DFT results

Task: estimate the r2SCAN on HSE06 geometries result for P on N's site next to P on N's site in wurtzite GaN [P63mc] (charge +1, spin 1/2, about Cs symmetry, nucleus: Ga with 3 N at 1.92 Å and 1 P at 2.29 Å, 2.29 Å from the atom with the most spin, mean of 2 alike) (remark: this charge is never the stable one; the isotropic part lacks core polarization; in a test radical the isotropic part was over 25% off the all-electron value).
Answer: Fermi contact term for ⁶⁹Ga 37.5 MHz and axial hyperfine coupling constant b of ⁶⁹Ga (with A∥ = a + 2b) 21.8 MHz

Task: estimate the DD-PBE0 on HSE06 geometries result for the point defect Hg_Ga in β-gallium(III) oxide [C2/m] (charge 0, spin 1/2, on the Ga site with 6 O at a mean 2.00 Å, about C1 symmetry, nucleus: Ga with 6 O at 1.92 to 2.10 Å, 3.19 Å from the atom with the most spin) (remark: the isotropic part lacks core polarization).
Answer: Fermi contact term for ⁶⁹Ga -30.4 MHz and axial hyperfine coupling constant b of ⁶⁹Ga (with A∥ = a + 2b) -0.17 MHz

Q: What does PBEsol on HSE06 geometries give for the Va_As–Ga_As pair in zinc-blende gallium(III) arsenide (charge 0, spin 1/2, about C1 symmetry, nucleus: Ga with 3 As at 2.43 to 2.51 Å and 1 Ga at 2.48 Å, 2.48 Å from the atom with the most spin) (remark: the isotropic part lacks core polarization)?
A: The Fermi contact term for ⁶⁹Ga is 404 MHz and the axial hyperfine coupling constant b of ⁶⁹Ga (with A∥ = a + 2b) is 30.8 MHz.

Q: What does DD-PBE0 on HSE06 geometries give for Te on P's site next to interstitial H in zinc-blende GaP [F-43m] (charge +1, spin 1/2, about Cs symmetry, nucleus: Ga with 4 P at 2.34 to 2.38 Å and 1 H at 2.56 Å, 3.92 Å from the atom with the most spin, mean of 2 alike) (remark: this charge is never the stable one; the isotropic part lacks core polarization)?
A: The Fermi contact term for ⁶⁹Ga is 234 MHz and the axial hyperfine coupling constant b of ⁶⁹Ga (with A∥ = a + 2b) is 8.38 MHz.